{"formula": "Al₂AsB₂In₄Sb₇", "sg": "Amm2", "xc": "MACE-MPA-0 (machine-learned potential)", "G_VRH [GPa]": 19.13, "Young's modulus (Voigt–Reuss–Hill average) [GPa]": 51.07, "Γ-point frequency of the computational cell's topmost phonon branch [cm^-1]": 420.3, "ΔE_mix vs. Pmm2 In₂AlBSb₄ and Pmm2 In₂AlBAs₄ [meV/atom]": -4.455, "Voigt-Reuss-Hill Poisson ratio ν_VRH": 0.335, "empirically estimated Vickers hardness [GPa]": 2.889}
{"formula": "C₄MoN₄Ti₄W₃", "sg": "P3m1", "xc": "MACE-MPA-0 (machine-learned potential)", "G_VRH [GPa]": 72.90, "Young's modulus (Voigt–Reuss–Hill average) [GPa]": 201.8, "C11 [GPa]": 490.4, "C12 [GPa]": 194.3, "C13 [GPa]": 181.2, "C33 [GPa]": 520.8}
{"formula": "CdCl2", "sg": "P-3m1", "xc": "SevenNet-0+D3(BJ) (machine-learned potential)", "G_VRH [GPa]": 8.45, "Young's modulus (Voigt–Reuss–Hill average) [GPa]": 21.92, "C11 [GPa]": 49.76, "C12 [GPa]": 18.89, "C13 [GPa]": 7.41, "C33 [GPa]": 18.77}
{"formula": "AlBGa₂P₄", "sg": "P4̄2m", "xc": "DFT-PBEsol", "G_VRH [GPa]": 62.06, "Young's modulus (Voigt–Reuss–Hill average) [GPa]": 154.1, "ΔE_mix vs. P4̄3m AlGa₃P₄ and P4̄3m AlB₃P₄ [meV/atom]": 53.26}
{"formula": "C₃Ta₂V", "sg": "Immm", "xc": "PET-MAD-S 1.6 (machine-learned potential)", "G_VRH [GPa]": 159.3, "Young's modulus (Voigt–Reuss–Hill average) [GPa]": 394.2, "Voigt-Reuss-Hill Poisson ratio ν_VRH": 0.237, "aggregate compressional wave velocity VP [km s⁻¹]": 6.231, "aggregate shear-wave velocity VS [km s⁻¹]": 3.657, "Debye temperature from elastic constants [K]": 552.4}
{"formula": "Ge₃Si₃Sn₂", "sg": "Cm", "xc": "DFT (LDA)", "G_VRH [GPa]": 41.66, "Young's modulus (Voigt–Reuss–Hill average) [GPa]": 103.8, "Voigt-Reuss-Hill Poisson ratio ν_VRH": 0.246, "empirically estimated Vickers hardness [GPa]": 6.290}
{"formula": "Co₄TaW", "sg": "P6̄m2", "xc": "PET-OMat-S (machine-learned potential)", "G_VRH [GPa]": 103.5, "Young's modulus (Voigt–Reuss–Hill average) [GPa]": 269.0, "C11 [GPa]": 394.7, "C12 [GPa]": 146.6, "C13 [GPa]": 140.4, "C33 [GPa]": 375.2}
{"formula": "AgBiOTe", "sg": "P4/nmm", "xc": "SevenNet-l3i5 (machine-learned potential)", "G_VRH [GPa]": 19.90, "Young's modulus (Voigt–Reuss–Hill average) [GPa]": 54.34, "C11 [GPa]": 106.6, "C12 [GPa]": 60.07, "C13 [GPa]": 49.23, "C33 [GPa]": 83.86}
{"formula": "LaLuO₇Zr₂", "sg": "Imma", "xc": "DFT-PBEsol", "G_VRH [GPa]": 89.40, "Young's modulus (Voigt–Reuss–Hill average) [GPa]": 228.8, "Γ-point frequency of the computational cell's topmost phonon branch [cm^-1]": 761.2}
{"formula": "Pd₅Pt₃", "sg": "I4/mmm", "xc": "EAM (force field)", "G_VRH [GPa]": 63.05, "Young's modulus (Voigt–Reuss–Hill average) [GPa]": 174.8, "Γ-point frequency of the computational cell's topmost phonon branch [cm^-1]": 225.7, "mixing enthalpy (reference states: Pt and Pd, both in space group Fm3̄m) [meV/atom]": 14.40, "Voigt-Reuss-Hill Poisson ratio ν_VRH": 0.386, "aggregate compressional wave velocity VP [km s⁻¹]": 4.641}
{"formula": "GaAlSbAs", "sg": "Cm", "xc": "SevenNet-0+D3(BJ) (machine-learned potential)", "G_VRH [GPa]": 19.86, "Young's modulus (Voigt–Reuss–Hill average) [GPa]": 53.40, "Γ-point frequency of the computational cell's topmost phonon branch [cm^-1]": 306.7, "ΔE_mix vs. Cm GaAlSb₂ and Cm GaAlAs₂ [meV/atom]": 1.892}
{"formula": "zincblende InN", "xc": "PBEsol+D3(BJ)", "G_VRH [GPa]": 51.73, "Young's modulus (Voigt–Reuss–Hill average) [GPa]": 138.6, "C11 [GPa]": 179.7, "C12 [GPa]": 126.1, "C44 [GPa]": 80.16, "Voigt-Reuss-Hill Poisson ratio ν_VRH": 0.340}
{"formula": "BiCr₂O₆Sb", "sg": "R3", "xc": "MACE-MPA-0 (machine-learned potential)", "G_VRH [GPa]": 26.39, "Young's modulus (Voigt–Reuss–Hill average) [GPa]": 74.51, "Γ-point frequency of the computational cell's topmost phonon branch [cm^-1]": 510.2, "Voigt-Reuss-Hill Poisson ratio ν_VRH": 0.412, "aggregate compressional wave velocity VP [km s⁻¹]": 5.112, "aggregate shear-wave velocity VS [km s⁻¹]": 1.980}
{"formula": "Fe3PtNi8", "sg": "Pmmm", "xc": "EAM (force field)", "G_VRH [GPa]": 65.44, "Young's modulus (Voigt–Reuss–Hill average) [GPa]": 173.9, "Voigt-Reuss-Hill Poisson ratio ν_VRH": 0.329}
{"formula": "AlGaO₆Sc₂", "sg": "R3", "xc": "MACE-MPA-0 (machine-learned potential)", "G_VRH [GPa]": 87.38, "Young's modulus (Voigt–Reuss–Hill average) [GPa]": 224.7, "C11 [GPa]": 336.1, "C12 [GPa]": 156.0, "C13 [GPa]": 97.03, "C33 [GPa]": 240.9}
{"formula": "Ga₇P₄Sb₃", "sg": "R3", "xc": "r2SCAN+SOC", "G_VRH [GPa]": 46.24, "Young's modulus (Voigt–Reuss–Hill average) [GPa]": 113.7, "C11 [GPa]": 138.6, "C12 [GPa]": 39.62, "C13 [GPa]": 31.51, "C33 [GPa]": 148.7}